Crystal  Case  Theory  Nuclear quadrupole coupling constant (NQCC) of gallium-69 [MHz]  Voronoi spin population of the atom [electrons]
monoclinic gallium oxide  iron–tin complex (Fe(Ga)–Sn(Ga)), charge +1, spin 5/2, on the Ga site with 6 O at a mean 2.00 Å and the Ga site with 6 O at a mean 2.00 Å, about C1 symmetry, nucleus: Ga with 4 O at 1.83 to 1.86 Å, 3.26 Å from the atom with the most spin  PBEsol on HSE06 geometries  14.0  0.009
alpha-gallium nitride  manganese–oxygen complex (Mn(Ga)–O(N)), charge +1, spin 2, about Cs symmetry, nucleus: Ga with 4 N at 1.94 to 1.98 Å, 3.13 Å from the atom with the most spin, mean of 2 alike  PBEsol on HSE06 geometries  10.4  0.005